DFT (r2SCAN) predicts that AlGaIn₂O₆ (space group P-6m2, no. 187) has an electron effective mass m* of 0.26 m₀.

DFT-PBEsol predicts that B20 ruthenium monosilicide (remark: doubtful: the gap is so narrow that the bands may be inverted) has an electron effective mass m* of 0.92 m₀.

PBE+D3(BJ) gives ordered Sb₂Se₁.₅S₁.₅ (space group Pmn2₁, no. 31) (-0.8% (010) biaxial strain) an electron effective mass m* of 0.43 m₀.

DFT-PBEsol predicts that a sheet of Sn3V2O8 (+2.4% biaxial strain in its plane) has an electron effective mass m* of 1.25 m₀.

DFT-PBEsol predicts that a freestanding sheet of S₈Sn₂TiZr (biaxial in-plane strain ε = +0.75%) has an electron effective mass m* of 1.02 m₀.

MS2 predicts that GeHfO₈Si₂ (space group I-4m2, no. 119) (+2% (110) biaxial strain) has an electron effective mass m* of 0.35 m₀.

revPBE gives Li₄O₆TaY (space group C2, no. 5) (+2.4% axial strain in the [100] direction) an electron effective mass m* of 0.88 m₀.

DFT (r2SCAN) predicts that BiHf₂KO₆ (space group Pmm2, no. 25) has an electron effective mass m* of 1.21 m₀.

DFT-PBE predicts that NaLaZr2O6 (space group Amm2) (remark: doubtful) has an electron effective mass m* of 0.94 m₀.

PBEsol+D3(BJ)+SOC gives Cu2InGaS4 (space group I-4) (remark: doubtful: the gap is so narrow that the bands may be inverted) an electron effective mass m* of 0.06 m₀.

GLLB-SC predicts that ordered Hf₀.₅Zr₀.₅O₂ (space group Pc, no. 7) (+2.25% (010) biaxial strain) has an electron effective mass m* of 2.19 m₀.

DFT-PBEsol gives O₉Pb₂SrTi₃ (space group Amm2, no. 38) an electron effective mass m* of 0.73 m₀.

DFT (LDA) gives AlN₃Y₂ (space group R3, no. 146) (remark: doubtful) an electron effective mass m* of 0.72 m₀.

DFT (r2SCAN) gives O₆Sr₂TiZr (space group Fm-3m, no. 225) (+2% (111) biaxial strain) an electron effective mass m* of 0.63 m₀.

DFT-PBEsol predicts that AlAs₃GaIn (space group Imm2, no. 44) has an electron effective mass m* of 0.04 m₀.

revPBE+D3(BJ) predicts that B₄N₃P (space group P-6m2, no. 187) has an electron effective mass m* of 0.07 m₀.

DFT-PBEsol gives ordered ZnS₀.₈Se₀.₂ (space group I-4m2, no. 119) (+2.4% (001) biaxial strain) an electron effective mass m* of 0.15 m₀.

DFT-PBE gives O₈Sn₃Zr (space group P2, no. 3) (constrained to the Sn₃GeO₈ lattice) an electron effective mass m* of 0.31 m₀.

mBJ predicts that GeO₆Zr₂ (space group C2, no. 5) (+1.5% axial strain in the [001] direction) has an electron effective mass m* of 2.01 m₀.

DFT-PBEsol predicts that Al₄AsP₂Sb (space group Pmm2, no. 25) (pressurized to 3 GPa) has an electron effective mass m* of 0.26 m₀.

DFT (LDA) gives SnSiC2 (space group P63mc) an electron effective mass m* of 0.36 m₀.

DFT-PBE gives N₂OTi₂ (space group Cc, no. 9) (-3.6% (001) biaxial strain) (remark: doubtful) an electron effective mass m* of 1.52 m₀.

DFT-PBE predicts that Ge3Si3N8 (space group C2) (-1% uniaxial strain along [100]) has an electron effective mass m* of 0.35 m₀.

DFT-PBEsol gives HfSnSi2O8 (space group Pmmm) an electron effective mass m* of 0.34 m₀.